- PtIr2Ti3 [#123], +2.4% biaxial strain in the (001) plane: DFT (LDA) density of states within about 0.2 eV of the Fermi level 1.091 states/eV per atom, energy relative to the unstrained cell 15.07 meV/atom, mean in-plane stress, positive in tension 5.489 GPa
- K2Cs2OBr2 [#139]: SevenNet-l3i5 (machine-learned potential) lowest optical phonon at the zone centre (negative if imaginary) 28.97 cm⁻¹
- Mg2TaIn [P4/mmm], on the lattice of Mg2HfIn: DFT-r2SCAN resistivity at 300 K 15.2 μΩ cm
- AgGaTe4 [#10], at 1 GPa: DFT-r2SCAN volume 27.5 Å³ per atom
- TiAuAgCs2S4 [#21]: PET-MAD-S 1.6 (machine-learned potential) shear modulus (Hill average) 16.07 GPa, Young's modulus (Hill average) 40.18 GPa, highest zone-centre vibration of the computed cell 388.8 cm⁻¹, energy of mixing from Cs2Ag2TiS4 and Cs2Au2TiS4 in the C222 structure -0.551 meV/atom, Poisson's ratio (Hill average) 0.250, longitudinal speed of sound in a polycrystal 3.116 km/s
- Ga7As6P [#119]: DFT-PBEsol (remark: doubtful: two programs disagree under PBEsol) mean electronic relative permittivity 13.49, long-wavelength refractive index (mean over directions) 3.674
- ZnHg3S3Te [Pmn21]: HSEsol computed band gap 0.78 eV
- SnCuHf [#186]: PET-OMat-S (machine-learned potential) (remark: without LO-TO splitting) highest zone-center phonon frequency 197 cm⁻¹
- Fe5Hf [#65]: HSEsol computed band gap 0.00 eV
- ordered Sr0.5Ca0.5Sb2 [#2], -1% biaxial strain in the (001) plane: r2SCAN+rVV10 density of states within about 0.4 eV of the Fermi level 0.247 states/eV per atom, energy relative to the unstrained cell 1.548 meV/atom, mean in-plane stress, positive in tension -0.893 GPa
- ordered Mg0.25Cd0.25Zn0.5Te [#121]: DFT-HSE06 computed band gap 2.18 eV
- CuSc2Mg [#123]: DFT-PBEsol bulk modulus 63 GPa
- KAg2PTe4 [I-42m]: DFT-HSE06 mean electron effective mass 0.60 electron masses
- BaAu2Bi2 [P21/m], on the lattice of BaAu2Sb2: PET-OMat-S (machine-learned potential) (remark: without LO-TO splitting) highest zone-center phonon frequency 139 cm⁻¹
- ordered In0.5Ga0.5As0.25Sb0.75 [#115], on the lattice of In2Al2AsSb3: DFT-PBEsol lowest optical phonon at the zone centre (negative if imaginary) 40.80 cm⁻¹
- AlCu2BaS4 [#121]: DFT-r2SCAN density 4.149 g/cm³, mean distance to the nearest neighbour 2.394 Å, lattice constant a 6.394 Å, lattice constant c 8.215 Å, mean distance from the Al site to its 4 nearest neighbours 2.255 Å
- ZnSrBa2S4 [#65]: PET-OMat-S (machine-learned potential) volume 29.6 Å³ per atom
- YSeI [Pmmn]: sX-LDA computed band gap 2.65 eV
- ordered Mg0.5Cd0.5O [#166]: DFT-PBEsol formation energy -1.87 eV per atom
- ordered Ba0.5Ca0.5Sr2InO [#139], +1.12% shear strain between [001] and [100]: r2SCAN+D3(BJ) density of states within about 0.2 eV of the Fermi level 0.735 states/eV per atom, energy relative to the unstrained cell 0.386 meV/atom, shear stress 0.403 GPa
- Y2ZrO5 [Cmcm]: DFT-HSE06 computed band gap 3.49 eV
- Ga3AlGeO8 [#8]: DFT-r2SCAN mean distance from Ga to its 4 nearest neighbours 1.874 Å, mean distance from Al to its 4 nearest neighbours 1.903 Å
- ordered BeCdSe0.5S1.5 [#6]: DFT-r2SCAN (remark: doubtful) hole mass (harmonic mean over directions) 0.529 m_e
- RuB [P-6m2]: SOGGA formation energy -0.38 eV per atom